Simulation summary

PBEsol gives a two-dimensional crystal of SnGeHf₂O₆ (remark: doubtful: the cell and its end members may not have kept one structure) a ΔE_mix vs. isostructural 2D SnHfO₃ and 2D GeHfO₃ of -0.608 meV atom⁻¹.